Relaxed structures from a DFT study of these cases:
- N on Si's site with added H near the interface of Si4O5N2 on Si(001)
- N on Si's site near the interface of Si4O5N2 on Si(001)

They can include metastable forms and reference structures, such as a clean host or a free molecule. Learned potentials proposed many of the starting structures, and made any amorphous part.

A periodic cell (H7N23O54Si153, charge -1, net moment 1 μB), relaxed in r2SCAN:
237
Lattice="11.5491 0 0 0 11.5491 0 -0.5436 -0.5228 28.8671" pbc="T T T"
O 10.908 7.292 0.172
O 3.294 11.323 0.337
O 0.387 11.357 0.324
Si 10.292 11.427 0.532
Si 9.302 3.834 0.598
O 5.138 6.02 0.602
Si 4.937 11.25 0.642
Si 2.19 3.551 0.667
Si 4.566 7.533 0.662
Si 5.185 3.276 0.843
Si 9.467 7.448 1.021
Si 2.268 7.586 1.032
Si 1.84 11.351 1.144
O 5.557 8.072 1.838
Si 9.562 1.789 1.875
Si 5.461 5.232 2.05
Si 1.788 5.52 2.037
Si 9.546 9.58 1.988
Si 5.474 1.453 2.16
Si 9.375 5.516 2.249
Si 1.837 1.825 2.261
Si 5.527 9.66 2.303
Si 1.812 9.419 2.398
Si 7.556 1.717 3.321
Si 7.378 5.602 3.432
Si 7.604 9.652 3.415
Si 11.372 1.846 3.478
Si 3.643 5.555 3.525
Si 11.402 5.551 3.45
Si 11.336 9.452 3.541
Si 3.692 1.717 3.668
Si 3.683 9.556 3.76
Si 7.483 7.605 4.725
Si 7.459 3.667 4.782
Si 11.349 7.492 4.834
Si 7.554 -0.087 4.872
Si 3.689 3.688 4.946
Si 11.387 3.712 4.909
Si 3.69 7.505 4.9
Si 11.386 11.418 4.853
Si 3.637 11.431 5.085
Si 9.395 7.527 6.148
Si 9.397 3.698 6.176
Si 1.725 7.524 6.214
Si 5.631 7.552 6.215
Si 9.468 11.433 6.219
Si 1.763 3.699 6.3
Si 5.599 3.708 6.289
Si 1.706 11.378 6.346
Si 5.62 11.386 6.298
Si 9.389 5.623 7.547
Si 9.435 9.468 7.526
Si 1.729 1.771 7.641
Si 5.609 1.769 7.615
Si 9.441 1.793 7.583
Si 5.559 9.421 7.649
Si 1.761 5.665 7.655
Si 5.574 5.683 7.655
Si 1.772 9.393 7.654
Si 3.679 1.737 8.943
Si 11.324 5.624 8.921
Si 7.53 9.476 8.923
Si 11.349 9.466 8.912
Si 7.525 1.759 8.958
Si 11.352 1.776 8.963
Si 7.513 5.644 8.966
Si 3.647 5.867 9.11
Si 3.667 9.209 9.112
N 3.635 7.532 10.208
Si -0.194 -0.164 10.308
Si 7.514 -0.164 10.329
Si -0.182 3.693 10.299
Si 3.67 3.731 10.267
Si 7.503 3.688 10.285
Si -0.147 7.562 10.26
Si 7.439 7.584 10.3
Si 3.661 11.302 10.298
Si 1.96 7.496 11.397
Si 5.291 7.679 11.403
Si 1.751 -0.151 11.65
Si 1.769 3.639 11.643
Si 9.426 3.649 11.619
Si 5.574 3.691 11.636
Si 9.445 7.619 11.618
Si 5.555 -0.164 11.666
Si 9.447 -0.172 11.684
H 3.566 9.397 11.934
Si 9.463 5.632 12.827
Si 5.458 5.759 12.756
Si 2.113 9.399 12.828
Si 1.79 5.622 12.871
Si 5.557 1.758 13.009
Si 9.44 1.755 13.043
Si 5.551 9.47 13.03
Si 1.737 1.739 13.054
Si 9.489 9.482 13.085
Si 7.459 5.834 13.968
Si -0.192 5.487 14.191
Si -0.006 9.39 14.248
Si 3.677 5.685 14.292
Si -0.188 1.692 14.431
Si 7.476 1.739 14.369
Si 3.669 1.804 14.429
Si 7.541 9.61 14.444
Si 3.751 9.445 14.562
Si 7.301 3.899 15.228
Si -0.113 7.398 15.487
Si 7.528 7.562 15.567
Si 3.602 3.812 15.726
Si -0.162 11.251 15.745
Si 3.741 -0.105 15.817
Si -0.261 3.633 15.773
Si 3.735 7.472 15.888
Si 7.63 -0.031 16.013
Si 9.061 3.885 16.687
Si 9.5 7.091 16.738
Si 5.619 4.451 16.776
Si 5.788 6.796 16.932
Si 1.672 6.878 16.91
Si 1.739 0.169 17
H 1.714 1.668 17.028
Si 1.69 4.376 17.041
Si 5.596 -0.044 17.287
Si 9.703 -0.053 17.43
N 9.291 5.436 17.39
O 8.305 2.772 17.718
O 1.361 7.836 18.225
O 5.381 10.114 18.205
O 6.049 3.95 18.323
N 5.661 1.344 18.41
N 9.772 7.639 18.39
O 9.476 10.243 18.449
O 10.256 1.111 18.501
O 1.966 3.712 18.534
O 6.287 6.968 18.498
Si 6.917 2.598 18.566
Si 9.702 6.012 18.922
Si 1.849 -0.055 19.336
Si 9.39 8.94 19.397
O 11.129 5.451 19.455
O 3.419 8.669 19.547
Si 4.435 9.941 19.535
N 3.567 -0.101 19.602
Si 1.81 8.373 19.673
Si 4.548 1.325 19.766
N 1.05 1.485 19.938
Si 7.142 7.062 19.869
Si 10.873 1.318 20.006
Si 1.921 3.038 20.01
N 7.804 8.664 20.002
N 1.194 9.99 20.048
O 7.437 2.304 20.067
N 8.493 5.929 20.113
N 3.486 2.526 20.555
O 1.363 7.103 20.677
O 10.374 9.025 20.746
O 7.566 -0.31 20.8
Si 0.448 5.704 20.808
O 5.412 9.703 20.806
O 10.608 -0.005 20.893
O 10.161 2.498 20.878
H 6.155 6.837 20.928
O 1.325 4.295 20.963
Si 7.018 9.738 21.057
Si 7.063 1.185 21.202
Si -0.101 10.194 21.164
N 5.383 1.172 21.32
Si 9.019 5.649 21.717
N 10.753 5.875 22.029
H 2.921 0.515 22.075
Si 3.892 1.611 22.054
Si 9.266 2.67 22.243
O 8.639 4.155 22.211
O 8.007 1.654 22.43
O 8.099 6.684 22.563
O 7.316 9.262 22.595
O 0.53 10.373 22.666
Si 7.23 7.813 23.316
O 5.641 7.425 23.377
O 3.961 2.039 23.633
O 10.175 2.444 23.557
H 1.246 4.727 23.742
Si 10.955 6.165 23.719
O 10.791 7.749 24.081
Si 1.004 10.891 24.154
H 7.065 4.392 24.343
N 0.854 5.462 24.317
O 3.228 8.089 24.344
O 2.512 -0.062 24.363
O 9.644 5.536 24.466
O 0.052 0.555 24.629
Si 4.709 7.513 24.698
Si 3.585 1.043 24.906
Si 10.484 1.672 24.94
N 7.833 7.754 24.924
N 0.877 9.486 25.124
N 7.107 4.955 25.181
Si 8.383 6.09 25.324
O 4.91 0.268 25.428
O 4.601 6.03 25.388
Si 10.904 8.758 25.354
Si 2.194 8.502 25.547
O 9.789 9.919 25.465
O 9.207 0.925 25.606
N 5.376 8.623 25.832
O 10.996 2.788 25.982
Si 1.342 5.547 25.973
Si 7.059 8.835 26.042
N 7.27 10.559 26.04
O 3.034 1.961 26.122
Si 5.733 5.146 26.184
O 1.805 7.077 26.219
Si 8.898 11.027 26.266
O 2.474 4.472 26.403
Si 5.923 -0.079 26.667
O 10.887 7.913 26.729
O 2.955 9.381 26.659
N 5.096 3.676 26.812
Si 3.4 3.287 27.022
N -0.001 5.252 27.019
N 8.868 6.161 26.95
Si 4.447 9.102 27.184
O 6.48 1.301 27.313
Si -0.403 3.611 27.36
O 6.295 6.035 27.433
Si 10.457 6.512 27.436
O 7.455 8.384 27.559
N 5.09 10.54 27.894
O 9.217 11.04 27.862
Si 6.073 2.752 27.952
Si 7.628 6.799 27.961
O 0.716 2.825 28.21
O 4.363 7.881 28.223
O 9.881 3.585 28.335
O 7.429 3.433 28.509
H 1.205 7.307 28.543
N 3.183 2.977 28.736

A periodic cell (H7N23O54Si153, charge -1, net moment 1 μB), relaxed in r2SCAN:
237
Lattice="11.5491 0 0 0 11.5491 0 -0.5436 -0.5228 28.8671" pbc="T T T"
O 10.899 7.264 0.169
O 0.389 11.297 0.302
O 3.293 11.269 0.326
Si 10.293 11.373 0.515
Si 9.295 3.799 0.599
O 5.144 5.982 0.597
Si 4.937 11.212 0.637
Si 2.196 3.521 0.668
Si 4.568 7.494 0.653
Si 5.192 3.248 0.839
Si 9.457 7.409 1.018
Si 2.27 7.544 1.03
Si 1.837 11.302 1.129
Si 9.543 1.722 1.834
O 5.568 8.036 1.818
Si 1.787 5.482 2.039
Si 9.539 9.535 1.986
Si 5.48 1.411 2.135
Si 5.464 5.199 2.05
Si 1.832 1.779 2.24
Si 9.362 5.48 2.252
Si 5.53 9.619 2.296
Si 1.811 9.377 2.395
Si 7.559 1.666 3.292
Si 11.347 1.765 3.425
Si 11.395 5.507 3.445
Si 7.373 5.562 3.446
Si 7.6 9.598 3.416
Si 3.643 5.514 3.522
Si 11.332 9.391 3.534
Si 3.698 1.665 3.637
Si 3.686 9.506 3.752
Si 7.442 3.606 4.769
Si 11.327 3.622 4.838
Si 11.354 7.445 4.847
Si 7.468 7.56 4.752
Si 11.399 11.356 4.839
Si 3.687 3.626 4.915
Si 3.687 7.461 4.905
Si 7.572 11.418 4.855
Si 3.655 11.388 5.068
Si 1.702 3.546 6.171
Si 9.373 3.656 6.168
Si 1.737 7.449 6.231
Si 9.393 7.49 6.155
Si 9.486 11.393 6.209
Si 5.593 3.668 6.274
Si 5.607 7.508 6.25
Si 1.728 11.285 6.333
Si 5.644 11.35 6.279
Si 1.64 5.461 7.49
Si 9.33 5.588 7.544
Si 9.481 9.438 7.525
Si 1.714 1.688 7.605
Si 5.622 1.726 7.598
Si 9.446 1.752 7.577
Si 5.505 5.614 7.662
Si 1.837 9.323 7.69
Si 5.601 9.408 7.659
Si 3.674 1.66 8.898
Si 11.293 5.56 8.871
Si -0.148 9.422 8.913
Si 7.58 9.48 8.915
Si 11.361 1.726 8.959
Si 7.53 1.754 8.953
Si 3.445 5.48 8.96
Si 7.455 5.648 8.976
Si 3.756 9.342 9.206
Si 3.638 3.539 10.245
Si 0.073 7.491 10.202
Si 3.671 -0.174 10.332
Si 7.53 -0.16 10.328
Si -0.181 3.657 10.28
Si 7.501 3.689 10.278
Si 7.512 7.611 10.31
Si -0.169 11.342 10.316
N 3.869 8.161 10.565
Si 2.511 6.964 10.656
Si 5.385 7.826 11.489
Si 1.76 3.607 11.636
Si 5.558 3.723 11.598
Si 9.432 3.663 11.604
Si 9.59 7.626 11.568
Si 1.761 -0.149 11.703
Si 5.579 -0.099 11.686
Si 9.465 -0.145 11.684
H 1.796 8.324 12.496
Si 1.915 5.679 12.712
Si 5.474 5.808 12.72
Si 9.512 5.659 12.799
Si 5.561 1.825 13.02
Si 9.437 1.785 13.045
Si 1.728 1.757 13.082
Si 9.479 9.5 13.057
Si 5.61 9.579 13.116
Si 1.815 9.623 13.233
Si 7.494 5.868 13.925
Si -0.095 5.567 14.095
Si 3.703 5.734 14.259
Si -0.199 1.762 14.442
Si 7.479 1.787 14.376
Si 3.671 1.862 14.437
Si -0.176 9.507 14.461
Si 7.573 9.659 14.487
Si 3.749 9.546 14.585
Si 7.315 3.955 15.215
Si -0.105 7.409 15.499
Si 7.53 7.582 15.547
Si -0.234 3.733 15.733
Si 3.61 3.876 15.716
Si -0.209 -0.15 15.848
Si 3.745 -0.023 15.848
Si 3.738 7.521 15.857
Si 7.62 0.033 16.042
Si 9.071 3.93 16.671
Si 9.493 7.117 16.735
Si 5.63 4.498 16.766
Si 5.788 6.841 16.919
Si 1.692 6.925 16.913
Si 1.743 0.24 17.033
Si 1.705 4.427 17.039
H 1.725 1.738 17.064
Si 5.591 0.006 17.309
N 9.287 5.472 17.391
Si 9.659 0.027 17.495
O 8.309 2.815 17.705
O 1.374 7.886 18.222
O 5.382 10.159 18.219
O 6.063 3.997 18.314
N 5.662 1.396 18.42
N 9.763 7.68 18.383
O 1.967 3.749 18.531
O 6.297 7.019 18.48
O 9.46 10.289 18.471
O 10.212 1.176 18.568
Si 6.926 2.643 18.566
Si 9.702 6.051 18.92
Si 1.85 -0.011 19.359
O 11.134 5.496 19.445
Si 9.381 8.974 19.404
N 3.569 -0.058 19.612
O 3.42 8.712 19.558
Si 4.435 9.984 19.55
Si 1.811 8.415 19.677
Si 4.548 1.372 19.775
Si 7.139 7.092 19.864
N 1.048 1.527 19.958
Si 1.923 3.081 20.013
N 7.799 8.694 20.014
Si 10.872 1.361 20.054
O 7.45 2.334 20.064
N 8.492 5.958 20.106
N 1.192 10.03 20.054
N 3.485 2.567 20.564
O 1.358 7.144 20.674
O 10.373 9.055 20.744
O 7.565 -0.28 20.814
Si 0.446 5.743 20.804
O 5.411 9.741 20.82
O 10.614 0.029 20.928
O 10.171 2.542 20.925
H 6.142 6.854 20.91
O 1.328 4.338 20.959
Si 7.016 9.767 21.074
Si 7.064 1.22 21.205
Si -0.102 10.219 21.175
N 5.384 1.216 21.323
Si 9.016 5.675 21.713
N 10.751 5.892 22.022
H 2.92 0.545 22.072
Si 3.892 1.641 22.063
O 8.624 4.188 22.218
Si 9.255 2.706 22.275
O 7.995 1.689 22.44
O 8.098 6.718 22.545
O 7.306 9.284 22.61
O 0.532 10.369 22.673
Si 7.224 7.825 23.318
O 5.638 7.426 23.366
O 3.961 2.047 23.645
O 10.153 2.466 23.589
H 1.236 4.705 23.739
Si 10.956 6.158 23.718
O 10.802 7.74 24.081
Si 0.998 10.89 24.163
H 7.066 4.379 24.326
N 0.849 5.443 24.312
O 3.221 8.074 24.335
O 2.505 -0.06 24.356
O 9.637 5.533 24.45
O 0.039 0.555 24.624
Si 4.703 7.496 24.688
Si 3.581 1.036 24.91
N 7.828 7.743 24.922
Si 10.469 1.666 24.955
N 0.874 9.483 25.129
N 7.105 4.94 25.166
Si 8.377 6.078 25.317
O 4.902 0.252 25.424
O 4.599 6.007 25.366
Si 10.902 8.749 25.355
O 9.783 9.906 25.436
Si 2.189 8.49 25.54
O 9.194 0.908 25.61
N 5.369 8.598 25.828
O 10.982 2.772 26.002
Si 1.339 5.531 25.97
Si 7.049 8.814 26.045
N 7.261 10.536 26.03
O 3.024 1.947 26.125
Si 5.729 5.124 26.169
O 1.794 7.064 26.207
Si 8.889 11.001 26.254
O 2.474 4.46 26.404
Si 5.916 -0.104 26.663
O 10.875 7.905 26.73
O 2.953 9.364 26.651
N 5.095 3.654 26.801
N 8.864 6.144 26.941
Si 3.399 3.272 27.024
N -0.005 5.24 27.015
Si 4.441 9.073 27.181
O 6.474 1.276 27.305
Si -0.402 3.601 27.374
O 6.289 6.014 27.417
Si 10.451 6.497 27.432
O 7.445 8.36 27.56
O 9.22 10.982 27.843
Si 6.075 2.73 27.942
N 5.089 10.508 27.887
Si 7.621 6.773 27.957
O 0.728 2.814 28.203
O 4.348 7.847 28.211
O 9.895 3.579 28.363
O 7.441 3.406 28.482
H 1.206 7.263 28.541
N 3.189 2.953 28.734

A periodic cell (H7N23O54Si153), relaxed in r2SCAN:
237
Lattice="11.5491 0 0 0 11.5491 0 -0.5436 -0.5228 28.8671" pbc="T T T"
O 10.915 7.313 0.165
O 0.394 11.397 0.321
O 3.303 11.365 0.336
Si 10.299 11.46 0.519
Si 9.3 3.88 0.564
O 5.146 6.056 0.599
Si 4.947 11.285 0.631
Si 2.192 3.59 0.651
Si 4.571 7.569 0.658
Si 5.193 3.316 0.826
Si 9.471 7.478 1.006
Si 2.271 7.625 1.018
Si 1.847 11.393 1.137
Si 9.566 1.855 1.829
O 5.551 8.105 1.845
Si 5.467 5.267 2.044
Si 1.792 5.561 2.025
Si 9.553 9.608 1.971
Si 5.49 1.498 2.143
Si 1.838 1.875 2.243
Si 9.378 5.548 2.235
Si 5.533 9.696 2.293
Si 1.818 9.458 2.386
Si 7.582 1.8 3.278
Si 11.359 1.933 3.432
Si 7.388 5.646 3.424
Si 11.404 5.601 3.437
Si 7.614 9.688 3.399
Si 3.646 5.602 3.514
Si 11.341 9.492 3.526
Si 3.7 1.786 3.636
Si 3.688 9.605 3.748
Si 7.489 7.639 4.725
Si 7.608 -0.004 4.794
Si 11.343 -0.043 4.766
Si 7.466 3.726 4.789
Si 11.36 7.531 4.833
Si 3.694 3.743 4.943
Si 11.399 3.776 4.908
Si 3.696 7.552 4.888
Si 3.641 -0.046 5.037
Si 9.404 7.547 6.146
Si 9.476 -0.093 6.206
Si 1.647 -0.016 6.209
Si 5.684 -0.01 6.16
Si 9.411 3.726 6.179
Si 1.743 7.586 6.216
Si 5.627 7.61 6.215
Si 1.778 3.796 6.316
Si 5.594 3.796 6.3
Si 9.445 9.477 7.532
Si 1.684 9.581 7.469
Si 5.661 9.607 7.461
Si 1.718 1.844 7.615
Si 5.625 1.835 7.592
Si 9.451 1.806 7.579
Si 9.407 5.643 7.554
Si 1.798 5.75 7.721
Si 5.554 5.757 7.71
Si 3.673 9.752 8.674
Si 3.678 1.826 8.908
Si 7.531 1.759 8.948
Si 11.338 5.629 8.938
Si -0.165 9.477 8.9
Si 7.51 9.483 8.905
Si 11.363 1.778 8.965
Si 7.524 5.627 8.961
Si 3.658 5.808 9.296
H 3.699 8.508 9.457
Si -0.172 -0.177 10.308
Si 7.516 -0.176 10.315
Si 3.659 -0.086 10.254
Si -0.175 3.683 10.308
Si 3.678 3.681 10.315
Si 7.512 3.669 10.289
Si -0.065 7.564 10.271
Si 7.387 7.559 10.277
N 3.63 6.966 10.722
Si 5.241 7.399 11.518
Si 9.432 3.616 11.622
Si 2.041 7.35 11.556
Si 9.45 7.585 11.591
Si 5.546 11.324 11.64
Si 9.453 -0.186 11.672
Si 1.76 3.577 11.667
Si 5.6 3.597 11.662
Si 1.779 11.32 11.663
Si 9.481 5.597 12.822
Si 5.535 5.584 12.897
Si 5.562 1.666 13.03
Si 1.762 5.498 12.99
Si 1.893 9.334 12.971
Si 5.507 9.378 12.995
Si 9.445 9.445 13.048
Si 1.741 1.67 13.072
Si 9.441 1.722 13.053
Si 7.532 5.749 14.043
Si -0.225 5.397 14.244
Si 3.69 5.587 14.347
Si -0.11 9.326 14.309
Si -0.19 1.646 14.442
Si 7.479 1.678 14.381
Si 3.67 1.75 14.446
Si 7.503 9.536 14.43
Si 3.706 9.407 14.523
Si 7.324 3.82 15.277
Si -0.126 7.318 15.519
Si 7.52 7.51 15.592
Si 3.735 -0.16 15.82
Si -0.271 3.561 15.826
Si 3.605 3.732 15.78
Si -0.159 11.218 15.764
Si 3.726 7.42 15.872
Si 7.604 -0.09 16.018
Si 9.063 3.817 16.742
Si 5.62 4.398 16.801
Si 9.484 7.048 16.774
Si 1.678 6.835 16.929
Si 5.77 6.753 16.948
Si 1.743 0.112 17.02
H 1.713 1.612 17.023
Si 1.689 4.323 17.068
Si 5.581 -0.094 17.309
Si 9.691 -0.118 17.439
N 9.282 5.388 17.409
O 8.306 2.707 17.769
O 1.364 7.801 18.23
O 5.362 10.062 18.214
O 6.052 3.91 18.345
N 5.653 1.296 18.426
N 9.774 7.589 18.415
O 10.258 1.053 18.487
O 6.277 6.931 18.505
O 9.47 10.181 18.452
Si 6.905 2.551 18.6
O 1.95 3.67 18.559
Si 9.692 5.962 18.948
Si 1.84 -0.101 19.361
Si 9.385 8.891 19.423
O 11.12 5.394 19.467
N 3.557 -0.146 19.615
O 3.409 8.623 19.566
Si 4.423 9.895 19.555
Si 1.8 8.329 19.69
Si 4.537 1.278 19.79
N 1.037 1.439 19.946
Si 7.128 7.023 19.886
Si 10.856 1.274 20.005
Si 1.908 2.993 20.035
N 7.793 8.625 20.009
O 7.406 2.283 20.105
N 8.476 5.889 20.126
N 1.181 9.946 20.06
N 3.476 2.484 20.564
O 1.352 7.055 20.679
O 7.553 -0.336 20.79
Si 0.435 5.659 20.823
O 10.366 8.985 20.767
O 5.408 9.665 20.817
O 10.583 -0.05 20.883
O 10.135 2.457 20.863
H 6.133 6.8 20.935
O 1.31 4.248 20.985
Si 7.015 9.711 21.062
Si 7.049 1.149 21.231
Si -0.112 10.162 21.181
N 5.368 1.127 21.343
Si 9.005 5.62 21.735
N 10.74 5.853 22.034
H 2.907 0.491 22.095
Si 3.88 1.586 22.073
Si 9.257 2.639 22.243
O 8.627 4.123 22.217
O 8.006 1.614 22.449
O 8.086 6.666 22.566
O 7.331 9.254 22.597
O 0.528 10.378 22.669
Si 7.231 7.806 23.321
O 5.639 7.436 23.373
O 10.189 2.432 23.54
O 3.946 2.044 23.638
H 1.247 4.737 23.744
Si 10.952 6.17 23.72
O 10.786 7.757 24.068
Si 1.008 10.897 24.16
N 0.859 5.481 24.309
O 3.229 8.112 24.339
O 2.517 -0.063 24.374
H 7.074 4.387 24.35
O 9.643 5.54 24.467
O 0.063 0.563 24.634
Si 4.708 7.533 24.694
Si 3.582 1.049 24.916
Si 10.494 1.681 24.935
N 7.835 7.759 24.924
N 0.876 9.492 25.122
N 7.106 4.967 25.177
Si 8.383 6.097 25.327
Si 10.902 8.767 25.342
O 4.919 0.288 25.424
O 4.598 6.051 25.383
O 9.789 9.932 25.448
Si 2.198 8.519 25.547
O 9.216 0.942 25.603
N 5.379 8.645 25.824
O 11.005 2.81 25.964
Si 1.349 5.568 25.964
Si 7.062 8.853 26.035
N 7.276 10.577 26.032
O 3.033 1.967 26.131
Si 5.73 5.166 26.173
O 1.816 7.093 26.22
Si 8.904 11.04 26.254
O 2.474 4.483 26.386
Si 5.935 -0.056 26.66
O 10.884 7.927 26.719
O 2.957 9.402 26.658
N 5.094 3.693 26.794
Si 3.401 3.305 27.011
N 0.005 5.275 27.009
N 8.869 6.172 26.952
Si 4.454 9.13 27.176
O 6.492 1.325 27.306
Si -0.396 3.635 27.34
O 6.292 6.058 27.422
Si 10.459 6.527 27.429
O 7.458 8.404 27.553
O 9.226 -0.498 27.85
Si 6.078 2.78 27.931
N 5.097 10.569 27.887
Si 7.625 6.818 27.953
O 0.719 2.851 28.198
O 4.38 7.918 28.225
O 9.884 3.619 28.308
O 7.428 3.482 28.48
H 1.206 7.348 28.531
N 3.187 3.014 28.729

A periodic cell (H7N23O54Si153), relaxed in r2SCAN:
237
Lattice="11.5491 0 0 0 11.5491 0 -0.5436 -0.5228 28.8671" pbc="T T T"
O 10.946 7.285 0.16
O 3.339 11.328 0.334
O 0.438 11.354 0.3
Si 10.346 11.422 0.518
Si 9.339 3.831 0.576
O 5.177 6.023 0.597
Si 4.981 11.256 0.634
Si 2.217 3.557 0.663
Si 4.604 7.536 0.66
Si 5.209 3.275 0.832
Si 9.509 7.448 1.012
Si 2.305 7.584 1.021
Si 1.883 11.352 1.13
O 5.593 8.072 1.841
Si 9.633 1.79 1.859
Si 5.504 5.228 2.037
Si 1.831 5.523 2.031
Si 9.603 9.583 1.969
Si 5.521 1.457 2.154
Si 1.881 1.825 2.247
Si 9.431 5.507 2.228
Si 5.577 9.664 2.287
Si 1.858 9.421 2.383
Si 7.629 1.72 3.276
Si 11.45 5.549 3.441
Si 7.436 5.59 3.406
Si 7.663 9.657 3.384
Si 11.437 1.85 3.483
Si 3.688 5.558 3.513
Si 11.387 9.457 3.529
Si 3.73 1.723 3.654
Si 3.73 9.565 3.741
Si 7.544 3.648 4.745
Si 7.562 7.605 4.674
Si 7.634 -0.07 4.826
Si 11.401 7.494 4.812
Si -0.086 3.721 4.915
Si 3.738 3.692 4.935
Si 3.746 7.512 4.875
Si 11.453 11.415 4.851
Si 3.683 11.437 5.068
Si 9.455 7.527 6.129
Si 5.717 7.556 6.145
Si 9.53 -0.111 6.203
Si 5.682 3.667 6.223
Si 9.468 3.694 6.168
Si 1.776 7.53 6.186
Si 5.7 11.433 6.223
Si 1.834 3.729 6.33
Si 1.767 11.373 6.359
Si 5.729 5.642 7.522
Si 9.49 5.623 7.531
Si 5.705 9.471 7.517
Si 9.521 9.471 7.505
Si 1.761 1.777 7.643
Si 5.639 1.766 7.606
Si 9.482 1.789 7.579
Si 1.858 5.724 7.684
Si 1.842 9.365 7.658
Si 7.554 1.755 8.943
Si -0.15 5.649 8.949
Si 7.601 5.621 8.922
Si -0.138 9.464 8.929
Si 7.607 9.486 8.886
Si 3.696 1.75 8.953
Si -0.164 1.777 8.973
Si 3.89 5.956 8.983
Si 3.868 9.171 8.963
N 4.287 7.579 9.769
Si 7.523 7.572 10.236
Si -0.169 -0.169 10.319
Si 7.527 -0.171 10.307
Si -0.171 3.702 10.299
Si 7.52 3.683 10.266
Si 3.702 3.803 10.255
Si 11.28 7.586 10.307
Si 3.677 11.248 10.276
H 2.701 7.529 11.056
Si 5.398 7.594 11.222
Si 5.557 -0.17 11.649
Si 9.425 3.649 11.612
Si 1.771 3.684 11.634
Si 5.59 3.672 11.626
Si 9.38 7.609 11.648
Si 1.764 -0.203 11.688
Si 9.444 -0.156 11.68
Si 1.47 7.548 11.865
Si 5.387 5.745 12.707
Si 9.392 5.613 12.848
Si 5.48 9.424 12.95
Si 5.538 1.745 13.004
Si 1.739 1.752 13.032
Si 9.414 1.764 13.048
Si 1.618 5.544 13.046
Si 9.373 9.499 13.078
Si 1.679 9.492 13.159
Si 7.372 5.826 13.961
Si 11.209 5.413 14.303
Si 3.62 5.678 14.283
Si -0.209 1.715 14.422
Si 7.443 1.739 14.373
Si 3.648 1.804 14.426
Si 7.428 9.586 14.438
Si -0.267 9.446 14.456
Si 3.654 9.436 14.491
Si 7.24 3.901 15.236
Si -0.192 7.366 15.538
Si 7.459 7.545 15.568
Si 3.566 3.807 15.726
Si -0.246 -0.203 15.832
Si 3.701 -0.123 15.789
Si 11.213 3.591 15.852
Si 3.684 7.468 15.86
Si 7.551 -0.035 16.016
Si 8.991 3.871 16.711
Si 5.562 4.451 16.795
Si 9.42 7.082 16.77
Si 1.632 6.877 16.917
Si 1.716 0.159 17.012
H 1.73 1.659 17.027
Si 5.728 6.798 16.95
Si 1.65 4.364 17.052
Si 5.531 -0.054 17.296
N 9.225 5.424 17.408
Si 9.619 -0.03 17.485
O 8.223 2.744 17.706
O 1.334 7.843 18.221
O 5.326 10.103 18.208
O 5.99 3.946 18.336
N 5.598 1.335 18.411
N 9.715 7.629 18.41
O 1.95 3.703 18.535
O 6.25 6.972 18.505
O 9.43 10.231 18.459
O 10.159 1.124 18.557
Si 6.848 2.587 18.578
Si 9.655 5.999 18.941
Si 1.808 -0.063 19.349
O 11.093 5.442 19.447
Si 9.345 8.933 19.422
N 3.522 -0.112 19.614
O 3.382 8.659 19.561
Si 4.394 9.932 19.553
Si 1.773 8.368 19.679
Si 4.5 1.313 19.782
N 1.004 1.48 19.933
Si 7.1 7.054 19.888
Si 10.826 1.318 20.043
Si 1.886 3.03 20.015
N 7.761 8.657 20.021
N 1.149 9.983 20.044
O 7.383 2.302 20.072
N 8.45 5.914 20.128
N 3.446 2.518 20.562
O 1.325 7.094 20.668
O 7.529 -0.308 20.802
Si 0.412 5.696 20.803
O 10.338 9.022 20.759
O 5.377 9.703 20.817
O 10.578 -0.01 20.925
O 10.123 2.504 20.906
H 6.108 6.822 20.939
O 1.289 4.287 20.956
Si 6.982 9.741 21.075
Si 7.023 1.185 21.215
Si -0.13 10.186 21.181
N 5.341 1.162 21.327
Si 8.992 5.646 21.733
N 10.729 5.867 22.026
H 2.875 0.526 22.09
Si 3.857 1.613 22.068
O 8.601 4.16 22.237
Si 9.227 2.675 22.271
O 7.965 1.658 22.441
O 8.092 6.704 22.563
O 7.294 9.278 22.611
O 0.534 10.356 22.665
Si 7.227 7.824 23.329
O 5.644 7.422 23.382
O 3.947 2.044 23.641
O 10.145 2.446 23.571
H 1.256 4.735 23.725
Si 10.957 6.166 23.714
O 10.799 7.753 24.066
Si 1.015 10.885 24.152
H 7.079 4.39 24.347
N 0.863 5.467 24.302
O 3.239 8.097 24.346
O 2.522 -0.07 24.37
O 9.65 5.54 24.464
O 0.058 0.554 24.599
Si 4.717 7.517 24.705
Si 3.592 1.037 24.914
Si 10.499 1.669 24.94
N 7.843 7.758 24.929
N 0.889 9.485 25.125
N 7.118 4.96 25.181
Si 8.392 6.094 25.326
Si 10.915 8.756 25.344
O 4.93 0.271 25.417
O 4.61 6.036 25.4
O 9.804 9.92 25.453
O 9.232 0.929 25.627
Si 2.206 8.504 25.551
N 5.39 8.63 25.832
O 11.051 2.78 25.965
Si 1.36 5.546 25.958
Si 7.072 8.839 26.048
N 7.291 10.561 26.037
O 3.051 1.95 26.136
Si 5.747 5.152 26.186
O 1.823 7.073 26.216
Si 8.919 11.023 26.266
O 2.489 4.464 26.388
Si 5.946 -0.073 26.655
O 10.902 7.909 26.717
O 2.965 9.38 26.668
N 5.114 3.677 26.808
Si 3.419 3.287 27.016
N 0.019 5.249 27.004
N 8.885 6.162 26.95
Si 4.464 9.111 27.182
O 6.507 1.306 27.298
Si -0.375 3.608 27.341
O 6.315 6.037 27.436
Si 10.478 6.507 27.423
O 7.47 8.387 27.565
Si 6.095 2.752 27.942
N 5.115 10.55 27.884
O 9.246 11.023 27.86
Si 7.648 6.802 27.962
O 0.731 2.832 28.218
O 4.396 7.897 28.23
O 9.887 3.57 28.283
O 7.443 3.43 28.526
H 1.242 7.3 28.532
N 3.205 2.983 28.733
